## Pt2AuAl in P4/mmm, #123
r²SCAN results
atomic volume: 15 Å³ per atom

## Ta3NbPt in P21/m, #11
r²SCAN results
bare conduction-electron plasma energy E_p: 4.23 eV
minimum Drude plasma frequency over polarization directions: 3.50 eV
position of the lowest plasmon resonance: 21.89 eV
LSPR quality factor −ε′/ε″ (λ = 633 nm): 0.24
opaque-surface solar absorptance α_sol: 35 %
visible transmittance T_vis at a film thickness of 10 nm: 18 %

## CoVI6 in C2/m
r2SCAN+U+rVV10 results
site-projected magnetic moment of Co: 2.56 μB
site-projected magnetic moment of V: 1.97 μB

## Ba2Au6Ga in P-3m1, #164
r²SCAN results
number of electrons in occupied 5p states per Ba atom: 6.0
barycentre of the filled part of the Ba 5p band referenced to the Fermi energy: -13.45 eV
number of electrons in occupied 5d states per Au atom: 9.8
barycentre of the filled part of the Au 5d band referenced to the Fermi energy: -4.19 eV
number of electrons in occupied 4s states per Ga atom: 1.5
barycentre of the filled part of the Ga 4s band referenced to the Fermi energy: -6.30 eV

## La4SiAs2Se in P2/m, #10
r2SCAN+rVV10 results
stiffness coefficient c11: 122 GPa
stiffness coefficient c12: 36.9 GPa
stiffness coefficient c13: 48.2 GPa
stiffness coefficient c22: 116 GPa
stiffness coefficient c23: 50.3 GPa
stiffness coefficient c33: 106 GPa

## GdRuO4 in P-1, #2
r²SCAN results
hole effective mass at 36° from the normal to the ac plane: 1.9 m₀
hole effective mass at 26° from the c axis: 2.8 m₀
hole effective mass at 41° from the a* axis: 4.7 m₀

## BaInTaO5 in C2/c, #15
r²SCAN results
mean Bader basin volume V_Bader of Ba: 24.3 Å3
mean Bader basin volume V_Bader of In: 15.0 Å3
mean Bader basin volume V_Bader of Ta: 9.0 Å3
mean Bader basin volume V_Bader of O: 15.4 Å3

## bismuth zinc titanate in Amm2, #38
HSE06 results
calculated minimum direct band gap: 4.11 eV
calculated energy gap including spin-orbit interaction: 3.59 eV
calculated direct band gap with SOC: 3.82 eV

## CdGaAlTe4 in I-4, #82
HSE06 results
calculated minimum direct band gap: 2.12 eV
calculated energy gap including spin-orbit interaction: 1.69 eV
calculated direct band gap with SOC: 1.82 eV

## TlCrO4F in C2/m, #12
r²SCAN results
atomic volume: 16 Å³ per atom

## LuNiPb in P-62m, #189
r²SCAN results
E_form: -0.4 eV per atom

## Zr3SnO8 in P-43m
r²SCAN results
stiffness coefficient c11: 349 GPa
stiffness coefficient c12: 162 GPa
stiffness coefficient c44: 26.2 GPa

## YNb2O5N in P1, #1
r²SCAN results
nearest-neighbour Nb–N distance: 1.77 Å
nearest-neighbour Nb–O distance: 1.82 Å
nearest-neighbour Y–O distance: 2.27 Å

## La6Ru2Ir in C2/m, #12
r²SCAN results
number of electrons in occupied 5d states per Ir atom: 8.0
barycentre of the filled part of the Ir 5d band referenced to the Fermi energy: -2.59 eV

## Zr3Cu2Ga4 in C2/m, #12
r²SCAN results
number of electrons in occupied 4p states per Ga atom: 2.5
barycentre of the filled part of the Ga 4p band referenced to the Fermi energy: -2.83 eV

## Ti4RhIr2 in R-3m, #166
r²SCAN results
L*: 75
CIELAB a*: 3
CIE b*: -2
colour coordinate C* (CIELAB): 4